Calculated properties

| formula | system | method | remark | φ (uncoated substrate) [eV] |
|---|---|---|---|---|
| (110) face of bare molybdenum | ordered monolayer of the carboxylic acid C5H10O2 (R-COOH → RCOO* + ½ H2, R = butyl), coverage 4.09 molecules nm⁻², 2 per surface cell | BEEF-vdW on rev-vdW-DF2 geometries | not checked against measurements | 4.79 |
| bare Cu(100) | ordered monolayer of the phosphonic acid C4H11O3P (R-PO(OH)2 → RPO3* + H2, R = butyl), 5.26 molecules per nm², 2 per cell | optB88-vdW on rev-vdW-DF2 geometries | not checked against measurements; noisy by about 0.05 eV | 4.83 |